First-principles data

According to one-shot HSE06 on r²SCAN+rVV10 orbitals and geometries, a Pca2_1 ZrO₂ (010) slab in vacuum (6 cation layers) (polar axis c, with 1 × (3 O replaced by 2 N) on each face per 27 Å² cell) (remark: not checked against measurements) has a γ_surf (mean of both faces, relative to the crystal and free NH3 and H2O at 0 K) of 4.42 J m⁻², an E_rel w.r.t. bulk monoclinic P21/c, NH₃(g) and H₂O(g) at 0 K of 1296.1 meV per cation, a parent-crystal ΔE vs. bulk monoclinic (P21/c) of 62.4 meV per cation, an energy to replace 3 O of the bare film with 2 N, using NH₃ and producing H₂O (negative if favored) of 4.477 eV and an IP − IP_bare (each from the bulk valence band edge and averaged over both faces) of -1.63 eV.